One triplet O2 molecule in hydrogenated a-SiC containing 42 atom % H (Si40C44H60 supercell) (energetically preferred site in one glass model, centered 2.24 Å from the nearest atom of the unperturbed network, closest approach O–H at 2.42 Å, guest at rest) was studied in r2SCAN+rVV10 (remark: the glass is a bond-switching model; the search can miss sites where the gas takes an electron or reacts), where its overall charge on the molecule by Bader partitioning equals -0.06 e, its spin moment on the molecule normalized to the free-molecule value equals 0.98, its intramolecular bond length equals 1.228 angstrom, its largest single-atom displacement of the glass network equals 0.20 angstrom and its host strain energy equals 0.02 eV. Within LAK on r2SCAN geometries, an O atom (bonded to 2 Ga and 1 Zn at 1.87 to 2.04 Å) in amorphous In-Ga-Zn oxide (In:Ga:Zn = 1:4:1) (defect-free, quenched sample 2) (remark: such values missed their lab check; a learned potential made the glass) is found to have a NQCC C_Q for ¹⁷O of 5.59 MHz. Within PBEsol + transition-state theory with r2SCAN vibrations, the tantalum vacancy on the Si/Ta-terminated (101) face of Ta2Si in the CuAl2 structure (unreconstructed surface, lowest-energy termination) (remark: the same calculation in r2SCAN missed its lab check on pure metals' adatoms; this ideal face wouldn't be stable in equilibrium) is found to have a log10[Dd (cm²/s)] along [-1-11] at T = 300 °C of -24.0, a log₁₀ δD (surface mass transport, cm³/s, 100 °C, along [-1-11], stoichiometric) of -47.8, a log₁₀ δD (surface mass transport, cm³/s, 300 °C, along [-1-11], stoichiometric) of -34.9 and a log₁₀ δD (surface mass transport, cm³/s, 400 °C, along [-1-11], stoichiometric) of -31.3. 3-hexyne adsorbed on bare Co(0001) surface (0.84 nm² surface unit cell, gas-phase pressure of 10 Pa) was studied in transition-state theory on rev-vdW-DF2//r2SCAN+rVV10 (remark: this method missed its lab check on desorption), where its lg θeq for molecular adsorption at 250 °C, with no reactions considered equals 0.0. the gas-phase reaction GeH3(OSiMe3) → GeH3 + OSiMe3 was studied in PBE0-D3(BJ) (remark: not checked against measurements), where its DH_298 (bond dissociation enthalpy) equals 413.4 kJ/mol and its reaction entropy at 298 K and 1 bar equals 155 J/(mol K). Within r²SCAN, PtSrSi (P2_13) (at the r2SCAN equilibrium geometry) is found to have a ρ₀ × λ, isotropic constant electron mean free path of 40.5 ×10⁻¹⁶ Ω m². Cleavage fracture on (111) planes in carbon (C) (Fd-3m) (cleaved between layers 1.54 Å apart, reconstructed surface cell 2.52 × 4.36 Å) was studied in PBEsol on rescaled r2SCAN geometries (remark: not checked against measurements; may be of another magnetic state), where its relaxed W_sep (two-surface total, lowest-energy r2SCAN geometry found) equals 7.57 J/m2. An O atom (bonded to 1 In, 1 Ga and 1 Zn; 2.46 Å from the defect) at interstitial H (charge -1; as H on metal; nearest metals In at 1.8 Å, In at 1.9 Å, Ga at 2.8 Å, In at 3.4 Å and Ga at 3.5 Å) in In-Ga-Zn oxide (amorphous, 2:1:1 metal atomic ratio) was studied in r²SCAN (remark: such values missed their lab check; a learned potential made the glass; usually not the lowest form at this charge), where its NQCC C_Q for ¹⁷O equals 4.09 MHz and its quadrupole asymmetry parameter η equals 0.83. Within r2SCAN+rVV10, low-quartz SiO2(0001), initially bare with surface Si-O-Si linkages, after 3.5 O per square nanometer are each substituted with 2 Cl (1.44 nm² surface cell) (remark: a rebuilt layer, which a real surface needn't reach) is found to have a Bader charge before modification (mean), lifted surface Si bonded to 1 added Cl of 3.35 e, a ⟨q_Bader⟩ after modification, lifted surface Si bonded to 1 added Cl of 3.29 e, a mean interatomic distance r(Si–O) in the unmodified structure for back bonds that remain intact when surface Si binds 1 added Cl and is lifted of 1.607 angstrom and an avg. Si–O backbond length, post-modification (intact bonds only, raised surface Si with 1 added Cl attached) of 1.614 angstrom. a short-circuited Ru(0001)/Hf0.5Zr0.5O2(111)/Ru(0001) capacitor with a polar Pca2_1 film (6 cation planes thick, ordered alloy, hcp Ru strained to fit the film, abrupt single-domain model, polarization counted from cubic fluorite, with 1/2 O removed and 1/2 F added for each outermost cation at its top interface, at the top electrode) was studied in TASK on r2SCAN+rVV10 geometries (remark: the same calculation in r2SCAN+rVV10 missed its lab check; includes any change in the interface's bonding), where its switching-induced shift of the electron injection barrier (P away from minus toward the electrode) equals -0.32 eV. Within rev-vdW-DF2, an isolated Co adatom on the clean (001) surface of tetragonal β-Mo2N-type W2N (remark: the same calculation in r2SCAN+rVV10 missed its lab check on barriers; the adatom is metastable, as it's lower once it enters or rearranges the surface; the surface is metastable, as it has a lower form) is found to have a hopping diffusion barrier E_hop along the lowest-barrier direction of 1.071 eV. A Hf atom (bonded to 6 O at 1.97 to 2.26 Å; bonded to the added O; 0.3 Å into the amorphous SiO2 from the SiO2/HfO2 interface nearest the channel's lower face) at interstitial O (charge -2; 0.8 Å into the amorphous HfO2 from the SiO2/HfO2 interface nearest the channel's lower face) in a stack of (110) silicon with HfO2 over an interlayer of SiO2 was studied in r2SCAN ΔSCF on HSE06 geometries (remark: atoms' shifts narrowly missed their lab check; one small model of the interface; includes a wider rearrangement of the stack; a final state kept from drawing electrons into an empty level; the frozen core made Hf's shifts 21% too large in test molecules; includes this model's interface dipole), where its hafnium 4f binding energy minus its average over the interior of the amorphous HfO2 lacking the defect equals -0.26 eV.